otherwise clean (110)-oriented AlSb surface, reaction Cl* + H* → HCl(g) (recombinative desorption) at two bonded surface atoms (Al-Cl and Sb-H), lateral cell area of 1.61 nm²
functional: r2SCAN+rVV10
d(Cl–H) at the TS (bond formed): 1.53 Å
TS bond length of the Sb–H bond that is cleaved: 2.09 Å
TS bond length of the Al–Cl bond that is cleaved: 2.37 Å
lower bound on the imaginary vibrational wavenumber of the transition state: 499 cm-1

H:InP(001)-2×2, reaction GaCl3(g) + H* → GaCl2* + HCl(g) (exchange with a surface group; the molecule's Cl atom bonds to the surface group's H atom, and the rest of the molecule stays on the surface) at a surface P atom, a single H on every dimer, surface cell of 1.39 nm²
functional: r2SCAN+rVV10
remark: the saddle may be that of another motion
d(Cl–H) at the TS (bond formed): 1.32 Å
TS bond length of the P–H bond that is cleaved: 2.23 Å
TS bond length of the Ga–Cl bond that is cleaved: 4.66 Å
lower bound on the imaginary vibrational wavenumber of the transition state: 17 cm-1